{"formula": "CaZrV₂O₈", "sg": "I4̄m2, #119", "case": "self-trapped hole polaron", "xc": "r2SCAN meta-GGA", "E_trap [eV]": 0.35, "level position above the VBM [eV]": 0.93, "energy cost of the lattice distortion [eV]": 0.58, "activation energy for hopping [eV]": 0.13}
{"formula": "Ga₇AlAs₈", "sg": "F4̄3m, #216", "case": "electron self-trapping", "xc": "r2SCAN meta-GGA", "remark": "no self-trapped carrier was found", "E_trap [eV]": 0.00}